Simulation summary

Compound; Symmetry; Case; Method; Surface energy [J/m²]
(110)-oriented zinc-blende GaN surface; F-43m; slab thickness = 11.1 Å; Tersoff (force field); 2.04
(001)-oriented ordered Ge0.5Si0.5O2 surface; P21; slab thickness = 7.0 Å; MACE-MPA-0 (machine-learned potential); 1.41